We ran r²SCAN on substitutional Mg on the Ga site in beta-gallium oxide in C2/m (charge -1, on the Ga site with 6 O at 1.94 to 2.07 Å, atom: O with 2 Ga at 1.81 to 1.90 Å and 1 Mg at 2.02 Å, 2.0 Å from the defect) and found that its Bader charge of O (ground state) is -1.35 e and its change in the Bader charge of O (from the perfect crystal) is -0.05 e. We ran PBE0-D3(BJ)//ωB97X-D3(BJ) on the reaction ZrCl3(NCO)(g) → ZrCl2(NCO)(g) + Cl(g) (remark: not checked against measurements) and found that its bond dissociation energy at 0 K is 4.92 eV. We ran r2SCAN-D4//ωB97X-D3(BJ) on gaseous Hf(OMe)4 (name: tetramethoxohafnium) (remark: not checked against measurements; the ion is at best metastable) and found that its adiabatic electron affinity is -0.61 eV and its anion vertical detachment energy is 1.17 eV. We ran DD-RSH-CAM on substitutional P on the Al site in aluminum arsenide (AlAs) and found that its zero phonon line (hole capture at charge 0) is 1.31 eV, its relaxation energy (hole capture at charge 0) is 0.22 eV, its mean phonon energy (hole capture at charge 0) is 37 meV, its lower bound on the Huang Rhys factor (hole capture at charge 0) is 6.1, its classical barrier to nonradiative capture (hole capture at charge 0) is 1.32 eV and its emission peak if radiative (hole capture at charge 0) is 1.09 eV. When pyridine adsorbed on SiOCH model surface of methylated a-SiO2 (2.8 Si-CH3/nm², 1.4 OH/nm²) (slab cell with a surface area of 1.45 nm²) is calculated with optB88-vdW//r2SCAN+rVV10 (remark: not checked against measurements; one patch of a glass that a learned potential made; the slab may have a lower form), the molecular adsorption energy (negative if bound) is -0.98 eV. We ran DD-RSH-CAM on substitutional Zn on the Si site in α-silicon nitride in P31c (6c Wyckoff site, 4 N neighbors, mean distance 1.73 Å) and found that its zero phonon line (electron capture at charge -1) is 4.98 eV, its relaxation energy (electron capture at charge -1) is 0.94 eV, its mean phonon energy (electron capture at charge -1) is 93 meV, its lower bound on the Huang Rhys factor (electron capture at charge -1) is 10.2, its classical barrier to nonradiative capture (electron capture at charge -1) is 4.32 eV and its emission peak if radiative (electron capture at charge -1) is 4.04 eV. We ran r2SCAN+rVV10 on EtOH adsorbed on amorphous HfO2 with 6.7 F per nm² (intact molecule, surface coverage 0.84 nm^-2) (remark: not checked against measurements; one small patch, and a learned potential made the glass; the surface is metastable, as it has a lower form; a bond of the surface opens) and found that its adsorption energy (negative if bound) is -1.61 eV. We ran r²SCAN on a defect pair of a vacancy on the C sublattice and a vacancy on the C sublattice in 4H-silicon carbide (4H, q = +2, sites: C (4 Si at 1.89 Å) and C (4 Si at 1.88–1.90 Å)) (remark: such values missed their lab check) and found that its initial-state C 1s binding-energy shift from the perfect crystal (one atom 4.5 Å from the defect's centre) is 0.86 eV. When Si (Fd-3m) doped with 1.56 at.% substitutional C (7.7×10²⁰ cm⁻³) (periodic charge-neutral doping, pristine r2SCAN lattice constants, SOC not included) is calculated with r²SCAN (remark: the same calculation in HSE06 missed its lab check), the computed change in the band gap on doping (between the host-like band edges) is -0.005 eV. When the reaction O-H* + B2H6 → O-B2H5* + H2 on amorphous Al2O3 with 7.2 OH/nm² (supercell area 1.11 nm², p_gas = 10 Pa) is calculated with transition-state theory on r2SCAN+rVV10 (remark: not checked against measurements; one patch of a glass that a learned potential made; other bonds change too; the slab has a lower form), the Arrhenius activation energy of desorption of the gaseous product (250 °C) is 0.03 eV, the log10 of the prefactor of desorption of the gaseous product in s⁻¹ (250 °C) is 13.1 and the log10 of the rate constant of desorption of the gaseous product in s⁻¹ (250 °C) is 12.9. When the SiF3 + Cl⁻ channel of DEA to gaseous SiF3Cl is calculated with CCSD(T)//ωB97X-D3(BJ) (remark: not checked against measurements), the thermochemical threshold energy at 0 K is 1.53 eV. When a slab model of the orthorhombic Pca21 Hf0.5Zr0.5O2 (111) surface (free-standing, 3 cation layers) (P ∥ c, alternating Hf/Zr planes, 4 H2O(ads)/45 Å² on each face) is calculated with r2SCAN+rVV10 (remark: not checked against measurements), the energy of the crystal that it was cut from relative to the bulk monoclinic (P21/c) phase is 38.7 meV per cation. When an N atom (bonded to 3 Si at 1.75 to 1.79 Å; 2.9 Å from the defect's centre; 2.9 Å into the amorphous Si3N4 from the interface) at interstitial H (charge +1; 1.5 Å into the amorphous Si3N4 from the interface) in a stack of Si3N4-on-silicon system with (001) substrate orientation is calculated with HSE06 ΔSCF (remark: atoms' shifts narrowly missed their lab check; one small model of the interface), the core-level N 1s binding-energy shift (relative to the same atom without the defect) is 0.85 eV. We ran ωB97X-D3(BJ) on gaseous AlMe2(OtBu)⁻ (doublet, anion of: (tert-butoxo)dimethylaluminium) (remark: the ion is at best metastable) and found that its Hirshfeld charge on the Al atom is 0.14 e, its least positive Hirshfeld charge on one methyl ligand is -0.35 e, its most positive Hirshfeld charge on one methyl ligand is -0.34 e, its Hirshfeld charge on the tert-butoxo ligand is -0.44 e, its Hirshfeld spin population on the Al atom is 0.70 and its lowest Hirshfeld spin population on one methyl ligand is 0.08. When Br2 + GaCl2(SbH2)(H2O) → SbH2Br + GaBrCl2(H2O) (in water) (1 molar in pure water, molecules treated as undissociated, explicit solvent omitted) is calculated with ωB97M-V/SMD//B3LYP-D4 (remark: checked against only a few measurements), the Gibbs energy of reaction at 25 °C is -241.9 kJ/mol and the electronic energy of reaction is -241.6 kJ/mol. When an O atom (bonded to 3 In; 2.70 Å from the defect) (the higher in coupling of 2 such) at an O vacancy (charge 0; the missing O was bonded to 3 In; nearest metals In at 1.8 Å, In at 2.3 Å, In at 2.3 Å, In at 3.1 Å and In at 3.6 Å) in amorphous In-Ga-Zn-O (In:Ga:Zn = 10:1:1) is calculated with LAK on r2SCAN geometries (remark: such values missed their lab check; a learned potential made the glass; it may ionize in a larger cell), the quadrupole coupling C_Q of ¹⁷O is 5.53 MHz.